{"formula": "HfTiSSe3", "sg": "P3m1", "case": "neutral Ti interstitial, 24-atom cell", "xc": "r²SCAN+rVV10", "density of states within about 0.4 eV of the Fermi level [states/eV per atom]": 0.382}
{"formula": "Pt6Ag5Au intermetallic", "sg": "I4/mmm", "xc": "GGA-PBEsol", "volume [Å³/atom]": 15.7}